Computed values

Si4O5N2 on (001)-oriented Si, N atom (bonded to 3 Si at 1.74 to 1.82 Å; 3.5 Å from the defect's centre; 1.9 Å into the amorphous Si4O5N2 from the interface) at a Si dangling bond (backed by three Si, a centre of the Pb family) with P in place of the Si (charge 0; 0.9 Å into the Si from the interface) in a stack by PBEsol ΔSCF on HSE06 geometries (remark: atoms' shifts narrowly missed their lab check; one small model of the interface) → N 1s binding energy shift with respect to the same atom without the defect 0.08 eV, N 1s chemical shift due to initial-state effects, relative to the same atom in the defect-free system 0.08 eV, final-state relaxation contribution to the N 1s BE shift vs. the same atom with no defect 0.00 eV
interface-adjacent O vacancy for o-Hf0.5Zr0.5O2(100) on a-Al2O3, 0.7 Å from interface 1 in a-Al2O3, coordinated by 2 Al and 1 Hf by HSE06 (remark: one site in one model; the glass itself may hold the carrier; this method missed its lab check) → CTL (+1/0) relative to the o-Hf0.5Zr0.5O2 VBM 4.76 eV, (+1/0) transition level below the conduction band minimum of orthorhombic Hf0.5Zr0.5O2 0.81 eV, +1/0 trap level above the valence band edge of amorphous Al2O3 4.40 eV, trap depth below the conduction band of amorphous Al2O3, +1/0 transition 1.03 eV
amorphous oxide with a metal composition of In:Ga:Zn = 1:1:2, O atom (bonded to 2 Ga and 1 Zn; 3.97 Å from the defect) at interstitial H (charge -1; as H on metal; nearest metals Zn at 1.6 Å, Ga at 1.7 Å, Ga at 3.5 Å, In at 3.5 Å and In at 3.6 Å) by r2SCAN (remark: not checked against measurements; a learned potential made the glass; usually not the lowest form at this charge; without the cell's charged background, about 0.2 eV higher per unit of positive charge; with the core hole its sign may differ) → initial-state O 1s binding energy relative to the average for oxygen in the defect-free film 0.23 eV, initial-state O 1s core-level shift (CLS) from the same atom's binding energy in the pristine structure -0.01 eV
Mn at the Σ9 (114)[1-10] symmetric tilt grain boundary in fcc Ir, substituting for Ir, 0.8 solute atoms per nm² by LDA (remark: a lower structure may exist) → Mn solute magnetic moment 3.18 Bohr magnetons
amorphous GaZnO_x (Ga/Zn = 2/1), O atom (bonded to 3 Ga and 1 Zn; 3.51 Å from the defect) at interstitial H (charge +1; as a hydroxyl; nearest metals Ga at 2.4 Å, Zn at 2.5 Å, Ga at 2.6 Å, Ga at 3.0 Å and Ga at 3.1 Å) by HSE06 on r2SCAN geometries (remark: such values missed their lab check; a learned potential made the glass) → ¹⁷O quadrupole coupling constant (C_Q) 2.22 MHz
clean Si(100)-p(2×2) with buckled dimers, band of the antisymmetric C-H stretch of CH3 bonded to N (mixed with the C-H stretch of CH3 bonded to N; the lower in wavenumber of 2 such; 2 modes per cell) at the reacting site after the step HfCp(NMe2)3 → Hf(C5H5)(NMe2)2* + NMe2*, slab model with a cell area of 1.2 nm² by r2SCAN+rVV10 (remark: the product may have lower forms) → harmonic band position averaged over modes with intensities as weights 2991 1/cm, Morse-corrected vibrational frequency 2855 1/cm, harmonic frequency with H replaced by D 2214 1/cm
initially bare CoSi2(111), ending in a Si-Co-Si trilayer, after adsorbing 0.9 Br per nm², 1.10 nm² cell by r2SCAN+rVV10 → Q_Bader (mean, before modification) of surface Si that ends up bonded to 1 added Br 0.41 e, mean net atomic charge (Bader) after modification, surface Si with 1 added Br neighbors 0.78 e, mean interatomic distance, prior to modification, along the Si–Co back bonds that stay intact, for surface Si binding 1 added Br 2.264 Å, mean Si–Co back-bond length after modification, intact back bonds of surface Si bonded to 1 added Br 2.259 Å
rhodium silicide (RhSi) in Pnma, No. 62, Cu_Rh, chemical potentials bounded by the elemental phases or spontaneous vacancy formation, competing compounds not considered by optB86b-vdW on r2SCAN geometries (remark: not checked against measurements) → dissolution energy of Cu from bulk Cu (Rh-rich) 1.54 eV, dissolution energy of Cu from bulk Cu (Si-rich) -0.03 eV
amorphous oxide with a metal composition of In:Ga:Zn = 3:1:1, O atom (bonded to 3 In and 1 Zn; 3.07 Å from the defect) at an O vacancy with one H 2.2 Å away (charge -1; as H on metal; the missing O was bonded to 2 In and 1 Zn; the metals nearest to the vacant site are In at 1.6 Å, Zn at 1.7 Å, In at 2.4 Å, Ga at 3.3 Å and In at 3.5 Å) by r2SCAN (remark: such values missed their lab check; a learned potential made the glass; it may ionize in a larger cell; metals trap two of the electrons, and in HSE06 such forms are almost never as stable as charge +1) → ¹⁷O quadrupole coupling constant (C_Q) -1.82 MHz, quadrupolar asymmetry 0.64
amorphous In-Zn oxide (In:Zn = 2:1), In atom (bonded to 5 O; to 6 O without the defect; 2.67 Å from the defect) at an O vacancy (charge +2; the missing O was bonded to 2 In and 2 Zn; nearest metals Zn at 2.1 Å, In at 2.4 Å, Zn at 2.5 Å, In at 2.7 Å and In at 3.2 Å) by r2SCAN (remark: such values missed their lab check, which had only other elements; a learned potential made the glass; the sign means little, as η is near 1) → C_Q(¹¹⁵In) 158 MHz, quadrupolar asymmetry 0.91
gaseous SnH(OH)3, name: hydridotrihydroxotin by binary-encounter-Bethe (BEB) theory on Hartree-Fock orbitals with an ωB97M-V threshold (remark: this method missed its lab check) → maximum total electron ionization cross section σ_max 8.67 Å²
hydroxylated β-Ga2O3 substrate, (010) face, OH site density 5.8 nm^-2 (terminal) and 5.8 nm^-2 (bridging), reaction O-H* + Ta(NMe2)5 → O-Ta(NMe2)4* + HNMe2 (first ligand exchange), 1.37 nm² simulation cell by r2SCAN+rVV10 (remark: this method missed its lab check on barriers) → activation energy with respect to the adsorbed reactant 0.37 eV, ETS relative to separated reactants -0.79 eV
free-standing (001) slab of tetragonal (P42/nmc) HfO2 with 4 cation layers, indexing cell: 3.6 × 3.6 × 5.2 Å, in-plane lattice: relaxed, reference area: as cut, surfaces: bare by PBEsol on r2SCAN+rVV10 geometries (remark: not checked against measurements; the film left that phase as it relaxed, and what it became depends on the search) → slab energy in excess of the bulk crystal divided by the total area of both surfaces 0.791 J/m²
alpha-Al2O3 in R-3c, Ta on Al's site, charge 0, spin 1, about C3 symmetry, nucleus: Ta with 6 O at 2.04 to 2.12 Å, part of the defect and with the most spin by PBEsol on HSE06 geometries → site spin magnetisation (Voronoi-cell integration) 1.338 electrons
ligand exchange Ti(N(CH3)2)4 + BCl3 → Ti(N(CH3)2)3Cl + BCl2N(CH3)2 in the gas phase by transition-state theory with Eckart tunneling on PW6B95-D3(BJ)//ωB97X-D3(BJ) (remark: not checked against measurements; in ωB97M-V at 300 °C it's limited by collisions, so only an upper bound; overstated, as the saddle lies below the reactants) → log10 of the bimolecular rate constant in cm³/(molecule·s) at 100 °C (high-pressure limit) -9.6, log10 of the bimolecular rate constant in cm³/(molecule·s) at 200 °C (high-pressure limit) -9.5, log10 of the bimolecular rate constant in cm³/(molecule·s) at 300 °C (high-pressure limit) -9.5, log10 of the bimolecular rate constant in cm³/(molecule·s) at 400 °C (high-pressure limit) -9.5
H_int in a-InGaSnZnO, In:Ga:Sn:Zn = 2:1:1:2, average over sites by HSE06 (relaxed in HSE06) (remark: a learned potential made the glass; probably too shallow; leaves out levels buried in the valence band, so may be too shallow) → filled Kohn-Sham level of H relative to the conduction band minimum, charge -1 -1.96 eV
gas-phase ion-pair formation e⁻ + BBr3(NHMe2) → BBr2(NHMe2)⁺ + Br⁻ + e⁻ by CCSD(T)//ωB97X-D3(BJ) (remark: not checked against measurements) → 0 K thermochemical threshold energy 6.19 eV
ZnTe in F-43m, F on Te's site, charge +1, F relaxed off the site, no free-carrier scattering by PBEsol (partly with r2SCAN force constants) + T-matrix and Boltzmann transport (remark: the same calculation in r2SCAN missed its lab check on dopants that give free carriers; the defect's scattering is probably a little low) → lattice thermal conductivity κL (300 K, 1e17 defects/cm³) 21.5 W/m·K, lattice thermal conductivity κL (300 K, 1e18 defects/cm³) 20.5 W/m·K, 300 K lattice thermal conductivity at a defect density of 1E19 cm-3 15.2 W/m·K, κL at room temperature with 1 × 10²⁰ defects/cm³ 6.81 W/m·K, kL (300 K, defect conc. 1e21 cm⁻³) 2.29 W/m·K
amorphous GaZnO_x (Ga/Zn = 1/2), O atom (neighbours Ga at 1.86 Å (which has 4 O), Ga at 1.90 Å (5 O), Zn at 1.96 Å (4 O); 3.1 Å from the defect) at an O vacancy holding two H (charge 0; as two H on metals; the missing O was bonded to 4 Zn; nearest metals Zn at 1.6 Å, Zn at 1.8 Å, Zn at 2.3 Å, Zn at 2.6 Å and Zn at 3.4 Å) by r2SCAN (remark: such values missed their lab check; a learned potential made the glass) → ¹⁷O quadrupole coupling constant (C_Q) 2.88 MHz, quadrupolar asymmetry 0.45
INT2 for cleavage of the Si-Si bond of the silicon model cluster SiF3-SiH2OH by HF2⁻ in aqueous solution, 3 further explicit waters, etchant at 1 mol/L, associative path; at this point: adduct by B3LYP-D4/C-PCM → d(Si–Si) for the bond to the leaving group 2.408 Å
polar o-Hf0.5Zr0.5O2 with 3.12% of the cations replaced by Ba and 1.56% of the O sites left vacant as compensation, (111) film, +2% biaxial strain, Zr16Hf15BaO63 SQS cell, homogeneous polarization switching via Pbcm with O crossing the cation planes by r2SCAN (remark: not checked against measurements) → ferroelectric switching barrier 164.6 meV per formula unit, end-point energy difference of the switching path (final minus initial) at fixed dopant arrangement 2.1 meV per formula unit, Ps along c (ΔP/2) 70.0 μC cm⁻²
argutite (GeO2), Pt_Ge, charge 0, atom: O with 2 Ge at 1.86 to 1.89 Å and 1 Pt at 1.98 Å, 2.0 Å from the defect by HSE06 ΔSCF on r2SCAN geometries (remark: such values missed their lab check) → binding-energy shift of the O 1s photoemission peak from its position in the defect-free material 0.03 eV
CH3CH(CH3)OH(a) → CH3CH(CH2)OH(a) + H(a) on Ru(0001) precovered with 1.3 2,4-dimethylpentadienyl/nm², 1.59 nm² cell, dmpd: 2,4-dimethylpentadienyl by r2SCAN+rVV10//rev-vdW-DF2 (remark: the same calculation in rev-vdW-DF2 missed its lab check on clean surfaces' barriers) → activation energy from the adsorbed reactant 0.62 eV
bare α-quartz SiO2(0001), closed by siloxane bridges, etch step (*O)3SiF + HF(g) + HF(g) → (*O)2SiF2 + *OH + HF(g) (HF breaking the Si-O back bond, with a second HF as the proton's relay; once the site has reacted with 1 HF), 1.44 nm² cell by RPBE//r2SCAN+rVV10 (remark: not checked against measurements) → co-adsorption energy of the two reactant molecules (negative if bound) -0.20 eV, reaction energy ΔEr (free reactants → free products) 0.44 eV, overall reaction energy at the best site identified (reactants and products both separated) -0.07 eV, energy of reaction from infinitely separated reactants to surface-bound products prior to desorption 0.37 eV